## Al-substituted InGaZnO4 (R3m, 11.1% of the Ga sublattice, 1.4×10²¹ cm⁻³), layered Ga/Zn ordering, periodically repeated neutral impurities, r2SCAN lattice of the pure host crystal, spin-orbit coupling not included
HSE06 on r2SCAN geometries results
remark: not checked against measurements
conduction band velocity normalized to the undoped band's at the level one electron per dopant would reach (corrected for the dopant array's band folding): 0.99
spectral weight of the unfolded conduction band at the level corresponding to one electron per dopant: 99 %
Al-projected weight of the conduction band at the E_F expected for one electron per dopant: 0.6 %
contribution of the replaced host atom to the conduction band before doping, at the Fermi level for one electron per dopant: 1.8 %

## monoclinic Ga2O3 (β phase, C2/m) with a substitutional W density of 9.5×10²⁰/cm³ (2.5% of the Ga lattice sites), neutral impurity under periodic boundary conditions, site surrounded by 6 O, cell held at the undoped r2SCAN lattice, without spin-orbit coupling
TASK on r2SCAN geometries results
remark: not checked against measurements
conduction band velocity normalized to the undoped band's at the level one electron per dopant would reach (corrected for the dopant array's band folding): 0.99
spectral weight of the unfolded conduction band at the level corresponding to one electron per dopant: 98 %
W-projected weight of the conduction band at the E_F expected for one electron per dopant: 0.6 %
contribution of the replaced host atom to the conduction band before doping, at the Fermi level for one electron per dopant: 1.3 %

## cubic SiC (3C, F-43m) doped with 7.6×10²⁰ cm⁻³ Te (1.56% of the Si sites), periodic neutral impurities, r2SCAN lattice of the undoped host, spin-orbit coupling neglected
TASK on r2SCAN geometries results
remark: not checked against measurements
relative band velocity at E_F (doped/undoped, with the dopant-array band-folding correction): 0.98
fraction of spectral weight remaining in the unfolded band at the Fermi surface (FS): 90 %
Te-derived fraction of the band at the Fermi level E_F: 12 %
wavefunction weight of the undoped band on the replaced atom at k_F: 1.1 %

## InAs (F-43m) with Cd on 6.25% of the In sites (1.1×10²¹ cm⁻³), periodic array of neutral dopants, at the undoped r2SCAN+rVV10 lattice, no spin-orbit coupling
HSE06 on r2SCAN geometries results
remark: not checked against measurements
relative band velocity at E_F (doped/undoped, with the dopant-array band-folding correction): 1
fraction of spectral weight remaining in the unfolded band at the Fermi surface (FS): 89 %
Cd-derived fraction of the band at the Fermi level E_F: 3.9 %
wavefunction weight of the undoped band on the replaced atom at k_F: 1.7 %

## SiGe (F-43m) with 6.25% of the Ge atoms replaced by In (1.5×10²¹ cm⁻³), atomically ordered alloy, neutral dopants on a regular lattice, r2SCAN cell of the dopant-free crystal, SOC off
LAK on r2SCAN geometries results
remark: not checked against measurements; the mass is rough, as the band is strongly mixed
relative band velocity at E_F (doped/undoped, with the dopant-array band-folding correction): 0.98

## SiGe (F-43m) with 6.25% of the Si atoms replaced by Al (1.5×10²¹ cm⁻³), atomically ordered alloy, neutral dopants on a regular lattice, r2SCAN cell of the dopant-free crystal, SOC off
LAK on r2SCAN geometries results
remark: not checked against measurements
relative band velocity at E_F (doped/undoped, with the dopant-array band-folding correction): 0.98
fraction of spectral weight remaining in the unfolded band at the Fermi surface (FS): 82 %
Al-derived fraction of the band at the Fermi level E_F: 5.0 %
wavefunction weight of the undoped band on the replaced atom at k_F: 2.6 %

## monoclinic Ga2O3 (β phase, C2/m) with a substitutional In density of 9.5×10²⁰/cm³ (2.5% of the Ga lattice sites), neutral impurity under periodic boundary conditions, site surrounded by 6 O, cell held at the undoped r2SCAN lattice, without spin-orbit coupling
HSE06 on r2SCAN geometries results
remark: not checked against measurements
conduction band velocity normalized to the undoped band's at the level one electron per dopant would reach (corrected for the dopant array's band folding): 1
spectral weight of the unfolded conduction band at the level corresponding to one electron per dopant: 99 %
In-projected weight of the conduction band at the E_F expected for one electron per dopant: 1.9 %
contribution of the replaced host atom to the conduction band before doping, at the Fermi level for one electron per dopant: 1.3 %

## boron-doped Si3Ge (P-4m2) containing 7.5×10²⁰ cm⁻³ of substitutional B_Ge (6.25% of that sublattice), atomically ordered alloy, neutral dopants on a regular lattice, r2SCAN cell of the dopant-free crystal, SOC off
r2SCAN results
remark: not checked against measurements
relative band velocity at E_F (doped/undoped, with the dopant-array band-folding correction): 0.99
fraction of spectral weight remaining in the unfolded band at the Fermi surface (FS): 98 %
B-derived fraction of the band at the Fermi level E_F: 1.9 %
wavefunction weight of the undoped band on the replaced atom at k_F: 2.1 %